GLLB-SC run on BeMg3S4 (space group I-42m, #121) finished: hole mass (harmonic mean over directions) = 0.750 m_e
AK13 run on MgPb3S4 (space group C2/m), +2% biaxial strain in the (001) plane, other dimensions held finished: hole mass (harmonic mean over directions) = 0.367 m_e